DFT-r2SCAN gives TaRh3Co3Al (Amm2) (+2.25% shear strain between [001] and [010]) a mean nearest-neighbour distance of 2.547 Å, a shortest Al–X distance (X in the first shell) of 2.542 Å and a longest Al–X distance (X = first-shell neighbor) of 2.768 Å.
AM05 predicts that Nb3Co (P4/mmm, No. 123) has a total magnetic moment per atom of 0.2 μB/atom.
DFT-r2SCAN predicts that LuWO4 (I4_1/a, No. 88) (remark: doubtful: the average over energy may be far from the value at the Fermi level itself, and can even change the other way) has a DOS within ~0.4 eV of E_F of 0.500 states/eV per atom.
GAM gives AgInOS (P21/c) (on the lattice of AgGaOS) a m_e* of 0.36 m_e.
r²SCAN+rVV10 gives ZrMo3Se2Te6 (P3m1, No. 156) (on the lattice of TiMo3Se2Te6) a DOS within ~0.4 eV of E_F of 0.261 states/eV per atom.
r²SCAN+D3(BJ) predicts that C22F14 (C2/m, No. 12) (at 2 GPa) has a lowest zone-centre optic mode frequency (negative when imaginary) of 32.65 cm⁻¹.
DFT-PBEsol gives stannite Cu2CdGeSe4 (+2.4% uniaxial strain along [110], other dimensions held) an E_strained − E_unstrained of 3.724 meV/atom and an axial stress under uniaxial loading (tensile positive) of 2.508 GPa.
DFT-PBEsol gives Ag2AlBiO4 (P2/m) a lowest zone-centre optic mode frequency (negative when imaginary) of 44.69 cm⁻¹, an ε_∞ (isotropic average) of 6.812 and a long-wavelength index of refraction (isotropic average) of 2.610.